First-principles data

We ran DD-RSH-CAM on N vacancy in NaLiB2N2H10 in P-1 (site 2i at 0.11 0.76 0.14) and found that its (1-/1+) CTL above the VBM is 5.28 eV and its (1-/1+) CTL below the CBM is 2.90 eV. We ran r²SCAN+rVV10 with HSE06 band edges on Ag vacancy in K3Ag3As2 in R-3m and found that its (1-/0) CTL above the VBM is 0.77 eV and its (1-/0) CTL below the CBM is 0.87 eV. When the V_{N} defect in CdC4N2H4Cl2 in C2/m, #12 is calculated with HSE, the (1-/0) CTL above the VBM is 2.69 eV and the (1-/0) CTL below the CBM is 1.16 eV. We ran HSE on the Cl_{S} defect in B1 Cu1 S2 in I-42d, #122 and found that its (0/1+) CTL above the VBM is 1.82 eV, its (0/1+) CTL below the CBM is 0.95 eV, its (1-/0) CTL above the VBM is 2.54 eV and its (1-/0) CTL below the CBM is 0.22 eV. We ran r²SCAN+rVV10 with HSE06 band edges on the V_{Si} defect in S3 Si1 Tl2 in P-1, #2 and found that its (4-/2-) CTL above the VBM is 1.65 eV and its (4-/2-) CTL below the CBM is 0.99 eV. We ran r²SCAN on the Ba_{Hf}–S_{O} complex in monoclinic hafnium oxide in P2_1/c, #14 and found that its (0/2+) CTL above the VBM is 1.53 eV and its (2-/0) CTL above the VBM is 1.97 eV. When the Mg_{Na} defect in sodium orthogermanate in P-1, #2 (site 2i at 0.26 0.24 0.01) is calculated with HSE, the (0/1+) CTL above the VBM is 4.51 eV and the (0/1+) CTL below the CBM is 0.15 eV. We ran PBE0 on Al on Mg's site next to Ti on Mg's site in MgO in Fm-3m and found that its (2+/3+) CTL above the VBM is 3.02 eV, its (1+/2+) CTL above the VBM is 4.94 eV and its (0/1+) CTL above the VBM is 6.80 eV. When the V_{Na} defect in Cd2 Na14 O9 in P-3, #147 (site 2c at 0 0 0.25) is calculated with r²SCAN with HSE06 band edges (remark: further charges may be stable), the (1-/0) CTL above the VBM is 1.38 eV and the (1-/0) CTL below the CBM is 1.51 eV. When the V_{Mg} defect in Cu2 Mg1 Si1 Te4 in I-42m, #121 is calculated with r²SCAN+rVV10 with HSE06 band edges (remark: further charges may be stable), the (2-/1-) CTL above the VBM is 0.38 eV and the (2-/1-) CTL below the CBM is 1.18 eV. When interstitial In in In2S3 in I41/amd is calculated with r²SCAN with HSE06 band edges (remark: further charges may be stable), the (2+/3+) CTL above the VBM is 1.72 eV, the (2+/3+) CTL below the CBM is 0.15 eV, the (1+/2+) CTL above the VBM is 1.80 eV, the (1+/2+) CTL below the CBM is 0.07 eV, the (0/1+) CTL above the VBM is 1.85 eV and the (0/1+) CTL below the CBM is 0.02 eV. When the H_{i} defect in Cu1 Mg1 P1 in Pnma, #62 is calculated with r²SCAN with HSE06 band edges, the (0/1+) CTL above the VBM is 0.48 eV and the (0/1+) CTL below the CBM is 0.01 eV.